Calculated properties

Calculations on atomic oxygen incorporated interstitially just below the (111)-oriented Ir surface (weakest-bound of 6 O_ads per cell (10.3 nm⁻²) taken to its lowest-energy O_sub site ≤ 2.15 Å deep, the rest remaining O_ads) with RPBE on rescaled rev-vdW-DF2 geometries (remark: the same calculation in rev-vdW-DF2 missed its lab check on pure metals) yield an energy relative to O on the surface of 2.03 eV.
Calculations on subsurface interstitial O under the Al-terminated Al3Ti(110) surface (the most weakly bound atom of an adsorbed layer of 10.0 O atoms/nm² (7 per cell), with the others left on the surface, most stable site 2.15 to 5 Å deep) with RPBE on rescaled rev-vdW-DF2 geometries (remark: the same calculation in rev-vdW-DF2 missed its lab check on pure metals; the layer reconstructs the surface, and other reconstructions may be lower; reference state: metastable, as a structure with one of the layer's atoms under the surface lies lower) yield an energy relative to O on the surface of 1.64 eV.
Calculations on O incorporated interstitially just under the mixed Al–Ir termination of IrAl(110) (weakest-bound of 5 O_ads per cell (9.8 nm⁻²) taken to its lowest-energy O_sub site ≤ 2.15 Å deep, the rest remaining O_ads) with r²SCAN+rVV10 on rescaled rev-vdW-DF2 geometries (remark: the same calculation in rev-vdW-DF2 missed its lab check on pure metals) yield an energy relative to O on the surface of 1.83 eV.
With rev-vdW-DF2, we obtain for subsurface interstitial O under the Al-terminated θ-CuAl2(001) surface (the most weakly bound atom of an adsorbed layer of 5.5 O atoms/nm² (4 per cell), with the others left on the surface, most stable site up to 2.15 Å deep) (remark: this method missed its lab check on pure metals) an energy relative to O on the surface of 0.81 eV.